First-principles data

| crystal | functional | dγ_SF/dc [mJ/m² per at.%] | solute-free stacking fault energy [mJ/m²] | lattice volume expansion per solute atom [Å^3] |
|---|---|---|---|---|
| titanium containing dissolved nickel | DFT (r2SCAN) | -9.368 | 349.498 | -8.672 |
| copper containing dissolved osmium | DFT (r2SCAN) | 1.436 | 51.074 | 3.760 |
| silver containing dissolved lithium | DFT (r2SCAN) | -0.189 | 18.212 | -2.416 |
| titanium containing dissolved silicon | DFT (r2SCAN) | -26.252 | 349.498 | -7.169 |
| Ca in Ag | DFT (r2SCAN) | -1.372 | 18.212 | 10.426 |